First-principles data

## Li<sub>2</sub>O(111)/ZnO(0001)B stack, fit 2
r2SCAN+rVV10 results
work of separation: 1.67 J/m²
shortest distance across: 1.83 Å